| formula | theory | Y-N distance to the leaving ligand in the reactant [Å] | total Wiberg-Mayer bond order to the leaving ligand | relaxed force constant of the bond that breaks [N/m] | Bader charge on the leaving ligand in the reactant [e] | electronic dissociation energy to unrelaxed fragments [kJ/mol] |
|---|---|---|---|---|---|---|
| the gas-phase reaction YCp2(NHtBu) → YCp2 + NHtBu | PBE0-D3(BJ) | 2.156 | 0.97 | 211 | -0.67 | 385 |